Within AFQMC, cubic perovskite cesium magnesium fluoride (initial structure: I4/mcm) is found to have a V/N of 14.7 Å3/atom.

Rb₂Hg₃Ti₂S₈ in P1̄, no. 2 was studied in PET-MAD-S 1.6 (machine-learned potential), where its V/N equals 28.1 Å3/atom.

Sc₂SiSe in R3̄m, no. 166 was studied in MACE-MPA-0 (machine-learned potential), where its V/N equals 20.5 Å3/atom.

Fe₅Si in P3̄m1, no. 164 (biaxially strained by +0.5% in the (0001) plane) was studied in PBEsol, where its DOS within ~0.2 eV of EF equals 0.776 states/eV per atom, its DOS spin polarization near EF equals -19.57 %, its largest atomic spin magnetic moment equals 2.329 μB, its MAE (positive for easy axis) equals -0.010 meV atom⁻¹, its magnetocrystalline anisotropy energy density (positive for an easy axis) equals -0.145 MJ/m³ and its orbital contribution to the magnetic moment of the most magnetic element equals 0.038 μB.

FeTi2Si2 in Immm was studied in PET-OMat-S (machine-learned potential), where its V/N equals 14.0 Å3/atom.

In₂AlPAs₂ in Imm2, no. 44 was studied in PBEsol, where its polycrystalline transverse sound velocity equals 2.577 km/s, its Debye characteristic temperature from elastic data equals 291.3 K and its harmonic average of the effective mass of holes over crystal directions equals 0.106 m_0.

Within HSEsol, Sc₂YAlN₄ in Cm, no. 8 (lattice fixed to that of Sc₂InAlN₄) is found to have a calculated smallest direct gap of 2.252 eV.

Within vdW-DF-C09, ZrSeTe in P1, no. 1 (remark: doubtful: it includes the strain energy of another functional's geometry) is found to have an energy relative to the ordered P21/m structure of -3.333 meV atom⁻¹.

VAlO₃ in P6₃/mmc, no. 194 (ferromagnetic alignment) was studied in PBEsol, where its lattice parameter a equals 3.076 Å, its unit-cell parameter c equals 11.75 Å, its calculated density equals 4.344 g/cm3 and its average nearest-neighbor distance ⟨dNN⟩ equals 1.889 Å.

Within r²SCAN+rVV10, α-germanium monosulfide (shear strain of +3.6% between the [010] and [001] directions) is found to have an optical absorption threshold at 10 per micron of 2.137 eV, an optical reflectance for 589 nm light of 39.26 %, a refractive index at 589 nm of 4.318, a refractive index at 193 nm of 1.576 and an optical extinction coefficient at a wavelength of 193 nm of 2.767. When unstrained GeS (Pnma) is measured, the refractive index is 3.267 (at 589 nm).

Li₂CdSi in F4̄3m, no. 216 (lattice fixed to that of Li₂ZnSi) was studied in HSE06, where its calculated band gap equals 0.47 eV.

BaSrCdLaTe₄ in Imma, no. 74 (Imma ordered phase, 50% dissimilar pairs) was studied in WC (remark: doubtful: it includes the strain energy of another functional's geometry), where its energy relative to the ordered P2/m structure equals 1.285 meV atom⁻¹.

B3 hafnium nitride was studied in PBEsol, where its polycrystalline transverse sound velocity equals 2.780 km/s and its Debye characteristic temperature from elastic data equals 380.9 K. When HfN (NaCl type, Fm-3m) is measured, the Debye temperature is 291 K (298 K, diffraction, X-ray Debye-Waller factors).

Within PBEsol, PdNi₇Si₈ in Cm, no. 8 is found to have a calculated band gap of 0.00 eV.

Within SevenNet-0 (machine-learned potential), Cs₂TlAs in Amm2, no. 38 (remark: doubtful: it relaxed to a cell whose proportions differ from the given one's by over 8%; without LO-TO splitting) is found to have an ω_max(Γ) of 134 cm⁻¹.

Cs₂Cu₂HfTe₄ in C222, no. 21 was studied in rSCAN (remark: doubtful: it includes the strain energy of another functional's geometry), where its ΔHf equals -0.81 eV per atom.

HfZrPd₆ in P4/mmm, no. 123 was studied in r²SCAN, where its ΔHf equals -0.85 eV per atom.

Within HSE06, BeSe2 in Pnnm is found to have a calculated smallest direct gap of 1.320 eV.

Within SG4, Pb₂Zn₂SSe₃ in R3m, no. 160 is found to have a V/N of 27.6 Å3/atom.

Within TASK, Cs₂RbMnO₄ in Imm2, no. 44 (magnetic ordering: UUD) is found to have a net magnetic moment μ of 0.08 μB per atom.

VFe₅S₈ in Pm, no. 6 was studied in mBEEF, where its DOS within ~0.4 eV of EF equals 0.610 states/eV per atom.

W₂O₅ (tungsten pentoxide) in C2/c, no. 15 (biaxially strained by -1% in the (001) plane) was studied in r²SCAN+SOC, where its DOS within ~0.4 eV of EF equals 0.344 states/eV per atom.

Within PBEsol, Hf₂N₂Se in Immm, no. 71 is found to have a ΔHf of -1.67 eV per atom.

Within TPSSh, Zn8SeTe7 in Pmm2 (+3.6% shear strain between [100] and [001]) is found to have a calculated smallest direct gap of 1.691 eV and a median photon energy of the optical transitions of 5.223 eV.

Within PBEsol, AgAuNiIn in P3m1, no. 156 is found to have a calculated density of 12.06 g/cm3, an average nearest-neighbor distance ⟨dNN⟩ of 2.673 Å, a lattice parameter a of 2.973 Å, a unit-cell parameter c of 8.604 Å and a ⟨d⟩ from the In site to its 3 NNs of 2.590 Å.

SrLiSb in P63/mmc was studied in LDA, where its ΔHf equals -1.01 eV per atom.

NiAg₂Cu₃Sn₆ in P3m1, no. 156 was studied in PET-OMat-S (machine-learned potential), where its compression modulus equals 67 GPa.

Within PBEsol, Ti₄FeCo₃ in I4/mmm, no. 139 (I4/mmm ordered phase, 42% dissimilar pairs) is found to have a calculated density of 6.997 g/cm3, an average nearest-neighbor distance ⟨dNN⟩ of 2.533 Å, a lattice parameter a of 4.148 Å and a unit-cell parameter c of 23.40 Å.

MgLa₃Ru in Pm3̄m, no. 221 (lattice fixed to that of MgLa₃Fe) was studied in PBEsol+DMFT, where its largest screened d-shell local moment in the paramagnetic phase equals 0.033 μB, its maximum instantaneous local moment of a d shell equals 1.430 μB and its quasiparticle mass enhancement factor m*/mb equals 1.010.

Within SG4, InAl2GaSb3As in Pm (+1% biaxial strain in the (001) plane) is found to have an elastic strain energy of 1.757 meV atom⁻¹ and an average in-plane stress (tensile positive) of 0.994 GPa.

Sr3IrC3P2N in Pm was studied in HSE06, where its calculated band gap equals 0.59 eV.

Within PET-OMat-S (machine-learned potential), TiWPtSi₃ in Amm2, no. 38 is found to have a V/N of 14.7 Å3/atom.